Calculations on a C atom (in CH3O3S; bonded to 3 H and S) of the adsorbed product of the step OH* + MeSO3H → O3SMe* + H2O on α-cristobalite SiO₂ (101) with silanol number α_OH = 4.9 nm⁻² (single silanols) (0.61 nm⁻² coverage) with PBEsol ΔSCF on r2SCAN+rVV10 geometries (remark: its lab check passed, but had no case like this; the product may have lower forms) yield a core-level C 1s binding energy (from the vacuum level of the adsorbate-free surface, calibrated to one measured line) of 291.72 eV.